First-principles data

Crystal & Space group & Case & Functional & Remark & Result \\
\hline
Hf$_{2}$GaC & R$\bar{3}$m, No. 166 & (11$\bar{2}$0) slab, 6.5 Å thin film & PET-MAD-S 1.6 (machine-learned potential) & - & γ$_{surf}$ 2.47 J m⁻² \\
Zr$_{4}$ZnIn & C2/m, No. 12 & (110) slab, 3.6 Å thin film & HSE06 & doubtful & DOS within ~0.2 eV of E$_{F}$ 0.615 states/eV per atom \\
Y$_{4}$SbBi$_{3}$ & P2/c, No. 13 & V$_{Sb}^{0}$, simulation box of 32 atoms & LDA & doubtful: the average over energy may be far from the value at the Fermi level itself, and can even change the other way & DOS within ~0.4 eV of E$_{F}$ 0.273 states/eV per atom \\
Sc$_{2}$Hf$_{2}$BiAs & Imma, No. 74 & - & r²SCAN & - & DOS within ~0.4 eV of E$_{F}$ 0.738 states/eV per atom; mixing energy relative to ScHfBi and ScHfAs in the P4/nmm structure 49.58 meV/atom \\